Within rev-vdW-DF2, SiH<sub>2</sub>I<sub>2</sub> adsorbed on the Si-terminated (011) surface of MnP-type RhSi (axes b < a < c) with 8.8 Cl per nm² adsorbed beforehand (slab area 1.58 × 10⁻¹⁴ cm² per cell) is found to have a shortest bond from adsorbate I to surface Rh of 2.69 Å, a shortest bond from adsorbate Si to surface Rh of 2.32 Å, a shortest bond from adsorbate H to surface Rh of 1.68 Å, a longest I-Si bond length within the adsorbate of 2.70 Å and a longest Si-H bond length within the adsorbate of 1.77 Å.